When a Ba<sub>Hf</sub>-Nb<sub>Hf</sub> pair in monoclinic HfO<sub>2</sub> (charge 0, spin 1/2, about C1 symmetry, nucleus: Ba with 8 O at 2.41 to 3.27 Å, part of the defect, 4.42 Å from the atom with the most spin) is calculated with r²SCAN on HSE06 geometries (remark: this charge is never the stable one), the quadrupole coupling eQVzz/h of ¹³⁷Ba is -117 MHz and the net spin on the atom (in its Voronoi cell) is 0.024 electrons.